DFT results

- Fr2NaAsBr6 (space group Fm-3m, #225): DFT-r2SCAN formation energy -1.5 eV/atom
- Ag2In2STe2Se (space group C2, #5): PET-OMat-S (machine-learned potential) polycrystalline transverse sound velocity 1.573 km s⁻¹, ΘD (elastic) 167.8 K
- WAlO4 (space group Cmmm), (100) surface, 15.9 Å film: DFT-PBEsol calculated band gap 0.0 eV
- beta-LiPb (space group Pm-3m), neutral Li-on-Pb antisite, 32-atom cell, Pb-rich: MS0 (remark: doubtful: it includes the strain energy of another functional's geometry) formation energy E_f 0.8 eV
- InGa5Al2P2As6 (space group Fmm2, #42): DFT-HSE06 (remark: doubtful: it includes the strain energy of another functional's geometry) mixing energy relative to In3AlPAs3 and Ga3AlPAs3 in the Pmm2 structure 7.836 meV atom⁻¹
- MgLa2Sn9 (space group P4/mmm), Pb substituting for Sn (site 3 of 4), 1 in 18: DFT-r2SCAN cell length a 4.793 Å, c lattice constant 14.15 Å, average nearest-neighbor distance at the 12-coordinate dopant site 3.431 Å, relative change in mean atomic volume 0.571 %
- Mg2AgInS4 (space group Cm, #8), (010) facet, 8.1-Å-thick slab: DFT-HSE06 ionization potential 6.4 eV
- Hf2NbMoC4 (space group R3m, #160), (11-20) facet, 8.0-Å-thick slab: DFT-HSE06 (remark: doubtful: it includes the strain energy of another functional's geometry) surface formation energy 3.2 J/m²
- Sr8Ag (space group I4/mmm, #139), (101) facet, 8.4-Å-thick slab: DFT-PBEsol electron work function 2.5 eV
- cadmium orthostannate (Cd2SnO4) (space group Pbam, #55), Si substitutional on Cd, 1/8 substitution: DFT-HSE06 (remark: doubtful: it includes the strain energy of another functional's geometry) ΔE_sub 0.1 eV
- FrLiHgSe2 (space group I-4m2, #119): TASK calculated Eg^dir 1.850 eV
- MnAl (space group P4/mmm), Ga substituting for Al, 25% Ga: DFT-PBEsol density of states N(E) averaged over approximately EF ± 0.4 eV 0.575 states/eV per atom, spin polarisation near the Fermi level -37.37 %, net magnetic moment of the simulation cell (spin only) 9.16 Bohr magnetons, maximum spin magnetic moment on a single atom 2.333 Bohr magnetons
- 6H-BaRuO3 (space group P63/mmc), Mn substituting for Ru (site 2 of 2), 1 in 6: DFT-HSE06 maximum spin magnetic moment on a single atom 2.800 Bohr magnetons
- PdZn8 (space group I4/mmm, #139), Li substitutional on Zn (next to 2 Pd and 10 Zn), 1/24 substitution: DFT-r2SCAN cell length a 8.153 Å, c lattice constant 3.755 Å, average nearest-neighbor distance at the 12-coordinate dopant site 2.694 Å, relative change in mean atomic volume -0.195 %
- double perovskite calcium orthotellurate, H substitutional on O (site 2 of 3), 1/24 substitution: DFT-HSE06 ΔE_sub 4.7 eV
- BaCaAu2 (space group P4/mmm, #123), Sr substitutional on Ca, 1/8 substitution: MS-PBEl density of states N(E) averaged over approximately EF ± 0.4 eV 0.647 states/eV per atom